harmonic transition-state theory on rev-vdW-DF2 run on dissociation of adsorbed CH3NCCH2 into CH2CNCH2* and H* on Si-terminated CoSi2(111) (remark: this method missed its lab check on barriers) finished: log10 of the forward rate constant in s⁻¹ at 200 °C = -1.8, log10 of the forward rate constant in s⁻¹ at 300 °C = 0.7, log10 of the forward rate constant in s⁻¹ at 400 °C = 2.4, log10 of the reverse reaction rate per site in s⁻¹ at unit coverages and 300 °C = 9.0, log10 of the reaction probability per incident gas molecule at 300 °C = 0.0
harmonic transition-state theory on rev-vdW-DF2 run on *Ru(C6H6) → *Ru + *C6H6 on Ru(10-11) (remark: this method missed its lab check on barriers; an earlier saddle may be higher) finished: log10 of the forward rate constant in s⁻¹ at 200 °C = 10.8, log10 of the forward rate constant in s⁻¹ at 300 °C = 11.2, log10 of the forward rate constant in s⁻¹ at 400 °C = 11.5, log10 of the reverse reaction rate per site in s⁻¹ at unit coverages and 300 °C = 7.9